Computed values

MACE-MPA-0 (machine-learned potential) gives BeCdZnSe$_3$ (Imm2, #44) (-1.2% strain applied along the [010] axis) a mean atomic volume of 23 Å³/atom. rVV10 gives LuRuZn$_4$ (F$\bar{4}$3m, #216) a mean atomic volume of 16 Å³/atom. r2SCAN+rVV10 gives NbCr5Mo6 (Immm) an average DOS within approximately ±0.4 eV of the Fermi level of 0.583 states/eV per atom. SevenNet-0 (machine-learned potential) gives TiWMn4 (P-3m1) a wavenumber of the lowest-lying optical phonon at the Brillouin zone centre (negative if imaginary) of 83.25 cm-1. RPA@r2SCAN gives CsCl$_3$ (R$\bar{3}$m, #166) (remark: doubtful: it includes the strain energy of another functional's geometry) an enthalpy of formation of -1.1 eV atom⁻¹. PBEsol+DMFT predicts that VMo$_3$S$_7$Se (P3m1, #156) has a maximum long-time d-shell magnetic moment in the paramagnetic phase of 0.487 μ_B, a max. d-shell μ$_{inst}$ of 1.815 μ_B and a quasiparticle mass enhancement of 1.456. PET-MAD-S 1.6 (machine-learned potential) gives cobalt monoboride (CoB) (Pnma, #62) (+4.5% shear deformation between [100] and [010]) a total energy per atom referenced to zero strain of 8.703 meV per atom and a τ of 8.241 GPa. Measurements on CrVO4 (Cmcm) find an ordered moment of 2.1 μB (for Cr, 4.2 K). r2SCAN+rVV10 gives alpha-MnMoO4-type chromium vanadate (C2/m, #12) a maximum local spin moment of 2.777 μ_B. GGA-PBEsol predicts that InCuO (Cmme, #67) (pressurized to 2.5 GPa) (remark: doubtful: it relaxed to a cell whose proportions differ from the given one's by over 8%) has a mean atomic volume of 16 Å³/atom. r2SCAN+rVV10 gives TaNbVWTe$_8$ (Cm, #8) (biaxial ε$_∥$ = +4.5%, (100) plane) a longest V–neighbour distance in the first coordination sphere of 2.785 Å and a strain component in the direction normal to (100) of -5.422 %. GGA-PBEsol predicts that Hf$_5$Ge$_3$ (P6$_3$/mcm, #193) (biaxial ε$_∥$ = -0.5%, (0001) plane) has an average DOS within approximately ±0.4 eV of the Fermi level of 0.494 states/eV per atom, a total energy per atom referenced to zero strain of 1.161 meV per atom and a mean biaxial stress (tension positive) of -1.858 GPa. MACE-MPA-0 (machine-learned potential) gives Fe$_3$Co$_4$Ni$_5$ (P4/mmm, #123) a wavenumber of the lowest-lying optical phonon at the Brillouin zone centre (negative if imaginary) of 101.9 cm-1.